Computed values

[r2SCAN and r2SCAN+rVV10] ZnGaAlTe2Se2 in P1 (remark: signs depend on the cell's orientation): electro-optic coefficient r63 = 3.57 pm/V, electro-optic coefficient r52 = 3.48 pm/V, electro-optic coefficient r41 = 3.44 pm/V, electro-optic coefficient r11 = 0.70 pm/V, electro-optic coefficient r43 = 0.65 pm/V, electro-optic coefficient r22 = 0.64 pm/V
[r2SCAN and r2SCAN+rVV10] AuBiSSe in No. 160 (remark: signs depend on the cell's orientation): electro-optic coefficient r22 = -0.78 pm/V, electro-optic coefficient r13 = -0.33 pm/V, electro-optic coefficient r33 = 0.09 pm/V, electro-optic coefficient r51 = 0.09 pm/V
[DFT-r2SCAN] B3Ba3ClO9Pb2 in No. 20 (remark: signs depend on the cell's orientation): electro-optic coefficient r52 = -0.96 pm/V, electro-optic coefficient r41 = 0.46 pm/V, electro-optic coefficient r63 = -0.20 pm/V
[DFT-r2SCAN] GeP4SnZn2 in No. 82 (remark: signs depend on the cell's orientation): electro-optic coefficient r63 = 2.51 pm/V, electro-optic coefficient r41 = 2.49 pm/V, electro-optic coefficient r51 = 0.41 pm/V, electro-optic coefficient r13 = 0.37 pm/V